Computed values

With DFT-PBEsol, we obtain for polar orthorhombic (Pca21) ZrO2 with V on 12.5% of the cation sites and compensating vacancies on 3.12% of the cation sites (stress-free, one quasi-random Zr27V4O64 cell, uniform polarization reversal through the tetragonal structure) (remark: not checked against measurements; the tetragonal structure is distorted) a switching barrier of 73.0 meV per formula unit, an energy of the reversed state relative to the start, with the dopants left in place of 44.7 meV per formula unit and a spontaneous polarization (half the charge switched along c) of 40.0 μC/cm².